formula  symmetry  system  functional  computed gap between filled and empty levels [eV]
Ge2MgSb7Te14  Cm, no. 8  far configuration  hybrid DFT (HSE06)  0.000